First-principles data

crystal; space group; functional; result
C₇H₁₂O₁₀SZn; Cc; r²SCAN+rVV10; "avg. Bader charge (Zn) 1.46 e; avg. Bader charge (H) 0.51 e; avg. Bader charge (C) 0.30 e; avg. Bader charge (O) -1.30 e; avg. Bader charge (S) 3.36 e"
Y6Cu2Au; Immm; DFT-r2SCAN; "electron occupation of the 4d subshell per yttrium atom 2.1; band center ε_4d − EF of occupied Y states -1.39 eV; electron occupation of the 3d subshell per copper atom 9.7; band center ε_3d − EF of occupied Cu states -3.43 eV; electron occupation of the 5d subshell per gold atom 9.5; band center ε_5d − EF of occupied Au states -4.85 eV"
Zr₃Co₂PdAl₃; P6̄2m; DFT-r2SCAN; heat of formation -0.62 eV/atom
Al2GeCl8; C2/m; r²SCAN+rVV10; average electron effective mass 1.50 m0
La₅Ag; P4/mmm; DFT-r2SCAN; "minimum lanthanum–silver bond distance d_min 3.30 angstrom; shortest La–La distance 3.76 angstrom"
Ca2InGaO5; Cmc21; DFT-r2SCAN; "EFG tensor eigenvalue Vzz for In 5.88 ×10²¹ V/m²; ηQ(In) 0.53; magnitude of the In quadrupole coupling constant 110 MHz; highest NQR transition frequency for In 17.9 MHz; EFG tensor eigenvalue Vzz for Ga -4.71 ×10²¹ V/m²; ηQ(Ga) 0.75"
MnGeOS; P4/nmm; DFT-r2SCAN; "Drude plasma frequency 3.56 eV; rms band velocity at the Fermi level 4.49 ×10⁵ m/s; λ × ρ0 18.8 ×10⁻¹⁶ Ω m²; minimum unscreened plasma frequency 1.28 eV; max. plasma freq. 4.27 eV; electrical resistivity times electron mean free path (ρ·λ) for transport along the best axis 13.4 ×10⁻¹⁶ Ω m²"
Rb₂NaZn₂F₇; I4/mmm; DFT-r2SCAN; "average QTAIM atomic volume of Rb 24.2 Å³; average QTAIM atomic volume of Na 10.0 Å³; average QTAIM atomic volume of Zn 8.3 Å³; average QTAIM atomic volume of F 14.6 Å³"